Calculated properties

- amorphous Ga-Zn oxide (Ga:Zn = 1:1), O atom (neighbours Ga at 1.83 Å (which has 4 O), Ga at 1.87 Å (4 O), Ga at 2.18 Å (6 O); 2.01 Å from the defect) at an O vacancy (charge +2; the missing O was bonded to 2 Ga and 1 Zn; nearest metals Zn at 1.6 Å, Ga at 2.2 Å, Ga at 2.6 Å, Zn at 3.2 Å and Ga at 3.3 Å), 1 eV broadening, energy scale calibrated to ZnO's measured peak: r2SCAN with a full core hole (remark: not checked against measurements; a learned potential made the glass; includes a lasting rearrangement of the glass) O K-edge XANES peak height (absolute cross section, peak 1 of 2) 0.99 Mb, σ<sub>peak</sub> (O K-edge, 2nd of 2 peaks) 0.97 Mb
- amorphous Ga-Zn oxide (Ga:Zn = 2:1), O atom (of a hydroxyl; neighbours Ga at 1.93 Å (which has 5 O), Zn at 2.08 Å (5 O), Zn at 2.16 Å (5 O); H at 0.973 Å; 0.97 Å from the defect) at interstitial H (charge +1; as a hydroxyl; nearest metals Zn at 2.4 Å, Ga at 2.4 Å, Ga at 2.5 Å, Zn at 2.6 Å and Ga at 2.7 Å), 1 eV broadening, energy scale calibrated to ZnO's measured peak: r2SCAN with half a core hole (remark: not checked against measurements; a learned potential made the glass) O K-edge XANES peak height (absolute cross section, peak 1 of 2) 1.25 Mb, σ<sub>peak</sub> (O K-edge, 2nd of 2 peaks) 1.42 Mb